r²SCAN+rVV10 predicts that orthorhombic intermetallic BaYAl (Cmcm) has a formation energy of -0.23 eV/atom.
r²SCAN+rVV10 gives orthorhombic KMnScTe₃ (potassium manganese scandium telluride) (Cmcm) a formation energy of -1.18 eV/atom.
r2SCAN meta-GGA predicts that tetragonal Sc₂Cu₄As₅ (scandium copper arsenide) (I4/mmm) has a formation energy of -0.55 eV/atom.
r2SCAN meta-GGA gives monoclinic Ti₂NiP (titanium nickel phosphide) (P2₁/m) a formation energy of -0.95 eV/atom.
r²SCAN+rVV10 gives C28H18Cl6Cu2N2O16 (P-1) a formation energy of -0.46 eV/atom.
r2SCAN meta-GGA predicts that HfFeGa2 (Pnma) has a formation energy of -0.40 eV/atom.
r²SCAN+rVV10 gives tetragonal Ba₂TaS₄ (barium tantalum sulfide) (I4/mmm) a formation energy of -1.94 eV/atom.
r2SCAN meta-GGA predicts that Li4GaAl3O8 (R-3m) has a formation energy of -2.76 eV/atom.
r2SCAN meta-GGA gives orthorhombic intermetallic CaYRu₂In₄ (Amm2) a formation energy of -0.35 eV/atom.
r2SCAN meta-GGA predicts that tetragonal intermetallic ZrPd₄Au₃ (I4/mmm) has a formation energy of -0.47 eV/atom.
r2SCAN meta-GGA gives Th2Ni17-type Y₂Fe₁₇ a formation energy of 0.00 eV/atom.
r2SCAN meta-GGA predicts that Ta4W2Al3C3 (C2/c) has a formation energy of -0.41 eV/atom.
r2SCAN meta-GGA gives tetragonal intermetallic ScRhPdGa (I4̄m2) a formation energy of -0.93 eV/atom.
r²SCAN+rVV10 predicts that orthorhombic Ba₂AlSbTe₅ (Cmc2₁) has a formation energy of -1.15 eV/atom.
r2SCAN meta-GGA gives orthorhombic intermetallic LuNiGa₂ (Cmcm) a formation energy of -0.68 eV/atom.
r2SCAN meta-GGA predicts that monoclinic Th₂Mn₂Si₂C (C2/m) has a formation energy of -0.58 eV/atom.
r2SCAN meta-GGA predicts that Mg2Ni2Ga (C2/c) has a formation energy of -0.28 eV/atom.
r2SCAN meta-GGA gives monoclinic Y₄Sc₂Zn₃C₃ (yttrium scandium zinc carbide) (C2/c) a formation energy of -0.40 eV/atom.
r2SCAN meta-GGA predicts that BaCaV2O7 (Pnma) has a formation energy of -3.03 eV/atom.
r2SCAN meta-GGA predicts that ScMgCuZn (F-43m) has a formation energy of -0.27 eV/atom.
r²SCAN+rVV10 gives monoclinic CsCuPaS₄ (cesium copper protactinium sulfide) (P2₁/m) a formation energy of -1.38 eV/atom.
r²SCAN+rVV10 predicts that monoclinic K₂NaRhBr₆ (potassium sodium rhodium bromide) (P2₁/c) has a formation energy of -1.35 eV/atom.
r2SCAN meta-GGA gives orthorhombic Rb₂ZrO₃ (rubidium zirconium oxide) (Cmcm) a formation energy of -2.67 eV/atom.
r2SCAN meta-GGA gives tetragonal intermetallic CuAgIn₄ (I4/mcm) a formation energy of -0.03 eV/atom.